Simulation summary

crystal; case; functional; remark; result
F adsorbed on clean Mo(110), coverage 10.7 nm⁻²; simulation cell with a 0.84 nm² cross-section parallel to the surface; RPBE//r2SCAN+rVV10; r2SCAN+rVV10 missed its lab check on level shifts; "work function 5.62 eV; change in work function from the unmodified surface 1.24 eV"
a single Cu adatom at a close-packed step of Cu(100); -; r2SCAN+rVV10; this method missed its lab check on barriers; "hopping barrier on the upper terrace 0.618 eV; hopping barrier along the step's foot 0.391 eV; barrier for descending the step by a hop, from its upper edge 0.899 eV; Ehrlich-Schwoebel barrier by a hop (descent saddle less terrace saddle) 0.343 eV; barrier for descending the step by exchange, from its upper edge 0.608 eV; Ehrlich-Schwoebel barrier by exchange (descent saddle less terrace saddle) 0.052 eV"